DFT results

SCAN gives a neutral Au vacancy (next to 8 Au and 4 Nb) in NbAu4Ag (space group P4/mmm) (24-atom cell, from the pure elements) (remark: doubtful: it includes the strain energy of another functional's geometry) an E_f of 1.75 eV.

r2SCAN-L predicts that Pt substituting for Pd in Mg5Pd (space group P31m) (1 in 12) (remark: doubtful: it includes the strain energy of another functional's geometry) has an energy of substitution of -0.59 eV.